Simulation summary

Compound, Space group, System, Theory, Remark, Result
PtCl2(CO)2 adsorbed on Si-terminated PtSi(011) (axes b < a < c) precovered with 3.8 N(CH3)2 per nm², -, 1.58 nm² surface supercell, rev-vdW-DF2, an adsorbed state may be short-lived; it may split as it lands, shortest bond from adsorbate C to surface Si 1.99 Å; shortest bond from adsorbate Cl to surface Si 2.27 Å; longest Pt-C bond length within the adsorbate 2.03 Å; longest C-O bond length within the adsorbate 1.21 Å; longest Pt-Cl bond length within the adsorbate 2.43 Å
reaction Ti(N(CH3)2)2Cl2* → Ti(CH3NCH2)(N(CH3)2)Cl2* + H* on Al-terminated Al3Ti(110) precovered with 7.1 CH3 per nm², -, 1.4 nm² surface supercell, r2SCAN+rVV10//rev-vdW-DF2, the same calculation in rev-vdW-DF2 missed its lab check on clean surfaces' barriers; the layer has a lower arrangement that the search missed; the program warned about an electronic state; the search may have missed a lower arrangement of the layer; the layer is metastable, energy of the transition state relative to the gas-phase reactant 1.44 eV
"MIM structure with a monoclinic HfO₂(010) dielectric, TiN(001) electrodes and 3.7 × 10¹⁴ cm⁻² of excess O", -, "H on O's site (2.0 Å into the monoclinic HfO2(010) from the electrode's outer plane; nearest its centre are H at 0.0 Å, Ti at 2.1 Å and Hf at 2.2 Å) in a stack", PBEsol on r2SCAN geometries, atoms' shifts narrowly missed their lab check; one small model of the interface, "initial-state Ti 2p binding-energy shift caused by the defect (one atom 2.1 Å from the defect's centre) -0.44 eV; initial-state Hf 4f binding-energy shift caused by the defect (one atom 2.2 Å from the defect's centre, the lower in value of 2 sorts there) 0.07 eV; initial-state Hf 4f binding-energy shift caused by the defect (one atom 2.2 Å from the defect's centre, the higher in value of 2 sorts there) 0.15 eV; initial-state O 1s binding-energy shift caused by the defect (one atom 2.6 Å from the defect's centre) 0.16 eV; initial-state O 1s binding-energy shift caused by the defect (one atom 2.7 Å from the defect's centre, the lower in value of 2 sorts there) 0.09 eV; initial-state O 1s binding-energy shift caused by the defect (one atom 2.7 Å from the defect's centre, the higher in value of 2 sorts there) 0.16 eV"
transition state in the aqueous oxidation of the Si-H bond of Si(SiH3)3-H (a cluster model of silicon) by peracetic acid, -, "3 further explicit waters, etchant at 1 mol/L, one-step oxidation; at this point: Si-O forms, H-O forms, Si-H breaks, O-O breaks and H transfer", B3LYP-D4/C-PCM, -, Si-H distance (bond to the leaving group) 1.558 Å; magnitude of the imaginary frequency 583 cm-1; Si-O distance (forming bond) 1.834 Å; angle between the forming bond and the bond to the leaving group 62 degrees
a Si dangling bond (backed by two Si and one Ge) near the interface of SiO2 on Si0.75Ge0.25(110) strained to Si, -, "0.8 Å into the Si0.75Ge0.25 from interface 2, total charge +1, reaction: Si-H → bare Si + H in a nearby bond", HISS, "one path at one site in one model; an end point may not be fully relaxed; the climb out of an intermediate well exceeds this barrier; more than one step, with one saddle converged; the products have a lower arrangement; the same calculation in HSE06 missed its lab check", reverse barrier 0.75 eV
amorphous In-Ga-Zn oxide (In:Ga:Zn = 2:1:2), -, "Ga atom (bonded to 4 O at 1.80 to 1.89 Å) (the 3rd highest in coupling of 3 such), defect-free, quenched sample 6", LAK on r2SCAN geometries, such values missed their lab check; a learned potential made the glass, quadrupole coupling C_Q of ⁷¹Ga 10.3 MHz
4-atom Sn cluster on the bare TaC(100) surface, -, no reaction with the surface, GGA-PBEsol, the same calculation in r2SCAN+rVV10 missed its lab check, energy of the heaped or upright form less the flat-lying form 0.68 eV
fluorinated α-Al₂O₃ (0001) surface with an F coverage of 10.2 nm⁻², -, "reaction Al(N2H4)* + N2H4(g) → Al(N2H4)2* at a top Al atom (originally bonded to 3 F and 3 O), restructured surface, 1.37 nm² supercell", RPBE//r2SCAN+rVV10, "not checked against measurements; a state may be metastable; the surface has many rebuilt forms, and lower ones may exist", reaction energy of the ligand's uptake -0.66 eV
B1 PbS, -, "silver dopant on a lead site (Ag_Pb), growth conditions chosen to minimise the dopant's formation energy, chemical potentials of -0.12 eV (Ag) and -1.26 eV (Pb) referenced to the elements", r2SCAN+rVV10 with HSE06 band edges + a hydrogenic model with r2SCAN's band mass, not checked against measurements, formation energy with Fermi level at valence band top (charge 0) 0.41 eV
amorphous In-Ga-O with In:Ga = 2:1, -, "O atom (bonded to 3 In; 2.77 Å from the defect) at an O vacancy with one H 4.3 Å away (charge -1; as H on metal; the missing O was bonded to 2 In and 1 Ga; the metals nearest to the vacant site are In at 1.8 Å, In at 2.0 Å, In at 2.2 Å, In at 2.3 Å and In at 3.8 Å)", LAK on r2SCAN geometries, "such values missed their lab check; a learned potential made the glass; it may ionize in a larger cell; metals trap two of the electrons, and in HSE06 such forms are almost never as stable as charge +1", quadrupole coupling C_Q of ¹⁷O 4.65 MHz
AlN, -, "tungsten dopant on an aluminum site (W_Al), charge +1, spin 1, about C3v symmetry, nucleus: N with 3 Al at 1.91 Å and 1 W at 2.09 Å, 2.09 Å from the atom with the most spin", HSE, -, principal ¹⁴N hyperfine value (smallest in size) -1.37 MHz; principal ¹⁴N hyperfine value (middle in size) -1.37 MHz; principal ¹⁴N hyperfine value (largest in size) -5.12 MHz; core-polarization part of the isotropic ¹⁴N hyperfine coupling -1.06 MHz
Ru, P63/mmc, "Mn-C pair (Mn on Ru's site and interstitial C), 96-site supercell, 4.50 Å apart, sharing 1 host neighbour, C beside 6 Ru", r²SCAN, -, shortest C-Ru distance 1.99 Å